DFT results

hexagonal CaRh₃Ga₂ in P6/mmm, No. 191 by phonons alone in r²SCAN, at 300 K → r2SCAN electron mean free path at 300 K 7.0 nm
FeRh3Be16Al4 in P-43m by phonons alone in r²SCAN, at 300 K → r2SCAN electron mean free path at 300 K 13.3 nm
LuGa2Al in Cmcm by phonons alone in r²SCAN, at 300 K → r2SCAN electron mean free path at 300 K 10.5 nm
trigonal Zr₂TaBeB₅ in P3m1, No. 156 by phonons alone in r²SCAN, at 300 K → r2SCAN electron mean free path at 300 K 37.7 nm
hexagonal RbAg₃Au₂ in P6/mmm, No. 191 by phonons alone in r²SCAN, at 300 K → r2SCAN electron mean free path at 300 K 20.2 nm
monoclinic Pr₂BC₂ in C2/m, No. 12 by phonons alone in r²SCAN, at 300 K → r2SCAN electron mean free path at 300 K 8.1 nm
trigonal Sb₅Te₄ in P3̄m1, No. 164 by phonons alone in r²SCAN, at 300 K → r2SCAN electron mean free path at 300 K 2.2 nm
orthorhombic Ac₃GeSe₂ in Immm, No. 71 by phonons alone in r²SCAN, at 300 K → r2SCAN electron mean free path at 300 K 10.5 nm
hexagonal NaC₆ in P6/mmm, No. 191 by phonons alone in r²SCAN, at 300 K → r2SCAN electron mean free path at 300 K 14.6 nm
cubic Sc₃HfN₄ in Pm3̄m, No. 221 by phonons alone in r²SCAN, at 300 K → r2SCAN electron mean free path at 300 K 16.7 nm
Ac2Ag3Al5 in P4mm by phonons alone in r²SCAN, at 300 K → r2SCAN electron mean free path at 300 K 7.2 nm
hexagonal LiNi₃B₂ in P6₂22, No. 180 by phonons alone in r²SCAN, at 300 K → r2SCAN electron mean free path at 300 K 15.0 nm
hexagonal Hf₃Ti₂PbB₈ in P6̄m2, No. 187 by phonons alone in r²SCAN, at 300 K → r2SCAN electron mean free path at 300 K 24.6 nm
orthorhombic ordered Ta₀.₂Nb₀.₈Cd in Amm2, No. 38 by phonons alone in r²SCAN, at 300 K → r2SCAN electron mean free path at 300 K 3.9 nm
HoTaB4 in P6/mmm by phonons alone in r²SCAN, at 300 K → r2SCAN electron mean free path at 300 K 25.0 nm
orthorhombic LaNiGa₂ in Cmcm, No. 63 by phonons alone in r²SCAN, at 300 K → r2SCAN electron mean free path at 300 K 2.4 nm
Ti4GeB4N in R3m by phonons alone in r²SCAN, at 300 K → r2SCAN electron mean free path at 300 K 7.8 nm
trigonal V₂CH in P3̄m1, No. 164 by phonons alone in r²SCAN, at 300 K → r2SCAN electron mean free path at 300 K 8.1 nm
LuGa3 in P63/mmc by phonons alone in r²SCAN, at 300 K → r2SCAN electron mean free path at 300 K 10.4 nm
orthorhombic SmNiB₄ in Cmmm, No. 65 by phonons alone in r²SCAN, at 300 K → r2SCAN electron mean free path at 300 K 7.3 nm
orthorhombic LaPtSi₂ in Cmcm, No. 63 by phonons alone in r²SCAN, at 300 K → r2SCAN electron mean free path at 300 K 9.4 nm
rhombohedral Zr₂B₂C in R3̄m, No. 166 by phonons alone in r²SCAN, at 300 K → r2SCAN electron mean free path at 300 K 35.8 nm
cubic ScZr₃N₄ in Pm3̄m, No. 221 by phonons alone in r²SCAN, at 300 K → r2SCAN electron mean free path at 300 K 6.7 nm
hexagonal Ni₉In₇Ga₂ in P6/mmm, No. 191 by phonons alone in r²SCAN, at 300 K → r2SCAN electron mean free path at 300 K 18.6 nm
tetragonal LiInGa₂ in P4/mmm, No. 123 by phonons alone in r²SCAN, at 300 K → r2SCAN electron mean free path at 300 K 7.8 nm
orthorhombic ScIrAl in Cmcm, No. 63 by phonons alone in r²SCAN, at 300 K → r2SCAN electron mean free path at 300 K 5.2 nm
monoclinic V6C5 in C2/m by phonons alone in r²SCAN, at 300 K → r2SCAN electron mean free path at 300 K 4.9 nm
In3S4 in Fd-3m by phonons alone in r²SCAN, at 300 K → r2SCAN electron mean free path at 300 K 1.8 nm
rhombohedral InHf₆N₄ in R3̄m, No. 166 by phonons alone in r²SCAN, at 300 K → r2SCAN electron mean free path at 300 K 6.3 nm
hexagonal TiNbB₄ in P6/mmm, No. 191 by phonons alone in r²SCAN, at 300 K → r2SCAN electron mean free path at 300 K 14.9 nm
tetragonal CaZn₂Al₂ in I4/mmm, No. 139 by phonons alone in r²SCAN, at 300 K → r2SCAN electron mean free path at 300 K 14.7 nm
tetragonal Mg₂Ni₉Ga₈ in I4/m, No. 87 by phonons alone in r²SCAN, at 300 K → r2SCAN electron mean free path at 300 K 7.0 nm